DFT results

At the PET-OMat-S (machine-learned potential) level, Mg5S3Te2 in R3m, No. 160 shows an average volume per atom of 27.3 Å³/atom. According to PET-MAD-S 1.6+D3(BJ) (machine-learned potential), Ti2CaSrO6 in I-42m, No. 121 (under 2 GPa pressure) has an average volume per atom of 11.3 Å³/atom.